Computed values

At the DFT (r2SCAN) level, Y3CuSi2Al3 (P-62m) shows an intrinsic resistivity at 300 K of 36.2 uOhm cm.